- V substituting for Ru in amorphous Ru46W28N26, mean over sites: DFT-r2SCAN (remark: a learned potential made the glass) net atomic charge of V from Bader analysis 1.23 e, V_Bader(V) 9.2 Å³, V magmom 0 μ_B, NN distance around V 1.93 angstrom
- interstitially incorporated V in amorphous Ru70Ta30, relaxed from the largest voids, mean over sites: DFT-r2SCAN (remark: a learned potential made the glass) Bader charge of V at rest 0.97 e, volume of the Bader basin of V at its resting site 9.8 Å³, local magnetic moment of V in the relaxed position 0 μ_B, shortest interatomic distance from V after relaxation 2.33 angstrom
- orthorhombic molybdenum mononitride (MoN) [Pnma], vacancy-mediated migration of vanadium, on Mo's site, paired with a vacancy of Mo, axes b < c < a: DFT-r2SCAN Bader atomic charge of vanadium in the transition-state configuration 1.48 e, transition-state vanadium magnetic moment 0.32 μ_B, V_rel (saddle point) -3.6 Å³, closest V-N contact in the saddle-point configuration 2.01 angstrom, closest V-Mo contact in the saddle-point configuration 2.41 angstrom
- one vanadium atom on an unsupported 1T-phase HfSe2 monolayer with one selenium vacancy on the upper side, where it lands from above: r²SCAN+rVV10 net atomic charge of V from Bader analysis 0.44 e, V magnetic moment (Hirshfeld) 3.15 μ_B, total magnetic moment 3 μ_B, shortest V–Se distance d_min 2.62 angstrom, shortest V–Hf distance d_min 2.90 angstrom
- V on Ni's site in amorphous Ni55W45, mean over sites: DFT-r2SCAN (remark: a learned potential made the glass) net atomic charge of V from Bader analysis 0.88 e, V_Bader(V) 9.7 Å³, V magmom 0.3 μ_B, NN distance around V 2.37 angstrom
- V substituting for Ti in amorphous TiB2, mean over sites: DFT-r2SCAN (remark: a learned potential made the glass) net atomic charge of V from Bader analysis 1.11 e, V_Bader(V) 9.9 Å³, V magmom 0.2 μ_B, NN distance around V 2.19 angstrom
- one V atom on free-standing monolayer 1H-TaS2 with O in place of one S of the upper face, where it lands from above: rev-vdW-DF2 net atomic charge of V from Bader analysis 1.12 e, V magnetic moment (Hirshfeld) 0.40 μ_B, total magnetic moment 0.6 μ_B, shortest V–O distance d_min 1.84 angstrom, shortest V–S distance d_min 2.22 angstrom, shortest V–Ta distance d_min 2.67 angstrom